formula, symmetry, system, functional, remark, formation energy E_f [eV]
Ga₃Sb₂As, #44, "neutral Fᵢ center, 30-atom cell, from the pure elements", SevenNet-l3i5 (machine-learned potential), -, -2.2
rutile-type silica, -, "neutral V_Si center, under -3.6% of biaxial strain in the (001) plane, 24-atom cell, Si-rich", WC, doubtful: it includes the strain energy of another functional's geometry, 13.8